DFT results

Q: What does HSE06 give for the neutral V_O defect (site 4 of 4) in Bi1 Gd1 O3 (Cm) (30-atom supercell, elemental reference states) (remark: doubtful: it includes the strain energy of another functional's geometry)?
A: The energy of formation is 3.90 eV.